PBEsol predicts that randomly distributed substitutional Ge on Mo sites in cubic molybdenum (Im-3m) (3.0 defects per 100 lattice sites) has a typical distance from Ge to the nearest Ge of 5.29 Å, a typical distance from Ge to the nearest Mo of 2.72 Å and a typical distance from Mo to the nearest Mo of 2.68 Å.